Simulation summary

| crystal | space group | case | functional | volume [Å³ per atom] |
|---|---|---|---|---|
| MnGa | P213 | at 15 GPa | HSEsol | 13.0 |